DFT results

La<sub>3</sub>Ir<sub>2</sub>Si<sub>2</sub> [Cmcm] was studied in r2SCAN meta-GGA, where its ρλ figure of merit along the worst transport axis equals 45.2 ×10⁻¹⁶ Ω m².

Ba<sub>4</sub>Pt<sub>3</sub>Au [Pmm2] was studied in r2SCAN meta-GGA, where its ρλ figure of merit along the worst transport axis equals 48.3 ×10⁻¹⁶ Ω m².